crystal, space group, functional, remark, net magnetic moment μ [μB/atom]
ordered Mg0.2Zn0.8Se, "Imm2, orthorhombic", r²SCAN, -, 0.0
Hf6 N6 Sc1 Sn2, "P-3m1, trigonal", r²SCAN, -, 0.0
Cs3 Cu1 Li2 Te3, "Pmmn, orthorhombic", HSE06+D3, -, 0.0
PbCu5Pt2O12, Pn-3, r²SCAN, -, 0.1
Ag1 S8 Ta4, "P6_3mc, hexagonal", r²SCAN, the magnetic order is undecided, 0.0
Se8 Si1 Ta16, "P4mm, tetragonal", r²SCAN+D4, -, 0.0
Ga1 Ni1 Pt2 Sb2, "P6_3/mmc, hexagonal", r²SCAN, -, 0.0
Nb5 Re3, "Im-3m, cubic", revTPSS, -, 0.0
Al1 Hg2 K1 Te4, "I-42m, tetragonal", r²SCAN+rVV10, -, 0.0
Cu1 Ga2 N4 P1, "Pmn2_1, orthorhombic", r²SCAN, -, 0.0
B2 O6 W1, "Pmn2_1, orthorhombic", r²SCAN, -, 0.0
NdGaO3, R-3c, r²SCAN, 4f moments left out, 0.0